Calculated properties

formula	symmetry	case	method	remark	electronic DOS in a window of about ±0.4 eV centered on the Fermi energy [states/eV per atom]
monoclinic Mo2Ti2NbS10	Cm	-	r²SCAN+rVV10	-	0.468
hexagonal GaZr2	P63/mmc	-	DFT (PBEsol)	-	0.935
hexagonal SnZr3Te8	P63mc	neutral Te(i), 24-atom simulation cell	DFT (r2SCAN)	-	0.265
rhombohedral Y8CTe4Se3	R-3m	neutral V(Y) (13-fold site), 32-atom simulation cell	HSE12s	-	0.284
rhombohedral BC2V6	R-3	-	SCAN	-	0.672
AgGa7	Fm-3m	-	hybrid DFT (HSE06)	doubtful	0.337
hexagonal Mo2TiWTe8	P-6m2	P(Te) (site 1 of 4), 1 of 24 replaced	hybrid DFT (HSE06)	-	0.162
phi-In2Ag	I4/mcm	-	N12	-	0.394
hexagonal GaV2C	P63/mmc	Li(V), 1 of 16 replaced	DFT (PBEsol)	-	0.535
Ti4InN	P21/m	Pb substituting for In, 1 in 4	r²SCAN+rVV10+SOC	-	0.838
D022 vanadium trialuminide	-	-	DFT (LDA)	-	0.306
tetragonal Ag2Pd9Sc	P4/mmm	Cu(Ag), 1 of 8 replaced	DFT (r2SCAN)	-	0.813